Ba2Pt4CuSb3 [P-4m2, #115]
functional: r2SCAN meta-GGA
principal component of the electric field gradient at the barium site: 1.60 ×10²¹ V/m²
EFG asymmetry parameter η at the Ba site: 0.52
absolute value of eQV_zz/h at the barium nucleus: 9.12 MHz
maximum barium nuclear quadrupole resonance (NQR) frequency: 4.76 MHz
principal component of the electric field gradient at the copper site: 2.13 ×10²¹ V/m²
EFG asymmetry parameter η at the Cu site: 0.00

PrVO4 [P2_1/c, #14]
functional: r2SCAN meta-GGA
principal component of the electric field gradient at the vanadium site: -4.25 ×10²¹ V/m²
EFG asymmetry parameter η at the V site: 0.74
absolute value of eQV_zz/h at the vanadium nucleus: 5.35 MHz
maximum vanadium nuclear quadrupole resonance (NQR) frequency: 1.08 MHz

Na4SnSe4 [P-42_1c, #114]
functional: r2SCAN+rVV10
principal component of the electric field gradient at the selenium site: 32.2 ×10²¹ V/m²
EFG asymmetry parameter η at the Se site: 0.15

Y2Pd2Sn [Immm]
functional: r2SCAN meta-GGA
principal component of the electric field gradient at the tin site: -1.85 ×10²¹ V/m²
EFG asymmetry parameter η at the Sn site: 0.84

Mg2SnCl6 [P-31m, #162]
functional: r2SCAN+rVV10
principal component of the electric field gradient at the magnesium site: 0.08 ×10²¹ V/m²
EFG asymmetry parameter η at the Mg site: 0.00
absolute value of eQV_zz/h at the magnesium nucleus: 0.385 MHz
maximum magnesium nuclear quadrupole resonance (NQR) frequency: 0.115 MHz
principal component of the electric field gradient at the tin site: -0.87 ×10²¹ V/m²
EFG asymmetry parameter η at the Sn site: 0.00

KYGeS4 [P21]
functional: r2SCAN+rVV10
principal component of the electric field gradient at the potassium site: 0.86 ×10²¹ V/m²
EFG asymmetry parameter η at the K site: 0.31
absolute value of eQV_zz/h at the potassium nucleus: 1.26 MHz
maximum potassium nuclear quadrupole resonance (NQR) frequency: 0.641 MHz
principal component of the electric field gradient at the yttrium site: -3.73 ×10²¹ V/m²
EFG asymmetry parameter η at the Y site: 0.81

NaBS2O8 [P2/c, #13]
functional: r2SCAN meta-GGA
principal component of the electric field gradient at the sodium site: -0.78 ×10²¹ V/m²
EFG asymmetry parameter η at the Na site: 0.09
absolute value of eQV_zz/h at the sodium nucleus: 1.95 MHz
maximum sodium nuclear quadrupole resonance (NQR) frequency: 0.977 MHz
principal component of the electric field gradient at the boron site: 0.28 ×10²¹ V/m²
EFG asymmetry parameter η at the B site: 0.24

Pd3Sn2As [Cmc2_1, #36]
functional: r2SCAN meta-GGA
principal component of the electric field gradient at the tin site: -16.8 ×10²¹ V/m²
EFG asymmetry parameter η at the Sn site: 0.96
principal component of the electric field gradient at the arsenic site: -7.60 ×10²¹ V/m²
EFG asymmetry parameter η at the As site: 0.31
absolute value of eQV_zz/h at the arsenic nucleus: 57.2 MHz
maximum arsenic nuclear quadrupole resonance (NQR) frequency: 29.1 MHz

AlGeF5 [Immm, #71]
functional: r2SCAN meta-GGA
principal component of the electric field gradient at the aluminum site: -1.36 ×10²¹ V/m²
EFG asymmetry parameter η at the Al site: 0.77
absolute value of eQV_zz/h at the aluminum nucleus: 4.83 MHz
maximum aluminum nuclear quadrupole resonance (NQR) frequency: 1.33 MHz
principal component of the electric field gradient at the germanium site: -4.65 ×10²¹ V/m²
EFG asymmetry parameter η at the Ge site: 0.66

Au4InSi [P-1, #2]
functional: r2SCAN meta-GGA
principal component of the electric field gradient at the indium site: 14.4 ×10²¹ V/m²
EFG asymmetry parameter η at the In site: 0.71
absolute value of eQV_zz/h at the indium nucleus: 268 MHz
maximum indium nuclear quadrupole resonance (NQR) frequency: 42.9 MHz
principal component of the electric field gradient at the silicon site: 2.19 ×10²¹ V/m²
EFG asymmetry parameter η at the Si site: 0.46

Ag6InBi [Pmm2]
functional: r2SCAN meta-GGA
principal component of the electric field gradient at the indium site: 1.38 ×10²¹ V/m²
EFG asymmetry parameter η at the In site: 0.04
absolute value of eQV_zz/h at the indium nucleus: 25.7 MHz
maximum indium nuclear quadrupole resonance (NQR) frequency: 4.29 MHz
principal component of the electric field gradient at the bismuth site: -10.9 ×10²¹ V/m²
EFG asymmetry parameter η at the Bi site: 0.26

Gd2Sc2Tl2O [I4/mmm, #139]
functional: r2SCAN meta-GGA
principal component of the electric field gradient at the gadolinium site: 5.75 ×10²¹ V/m²
EFG asymmetry parameter η at the Gd site: 0.19
absolute value of eQV_zz/h at the gadolinium nucleus: 177 MHz
maximum gadolinium nuclear quadrupole resonance (NQR) frequency: 88.8 MHz
principal component of the electric field gradient at the scandium site: -1.63 ×10²¹ V/m²
EFG asymmetry parameter η at the Sc site: 0.43